We ran r2SCAN on Ni3Si (Pm-3m) and found that its average partial charge on nickel by Bader partitioning is -0.15 e and its average partial charge on silicon by Bader partitioning is 0.46 e. When Al₅Ru₆W (No. 65) is calculated with r2SCAN, the average partial charge on tungsten by Bader partitioning is 0.91 e, the average partial charge on ruthenium by Bader partitioning is -1.86 e and the average partial charge on aluminum by Bader partitioning is 2.05 e.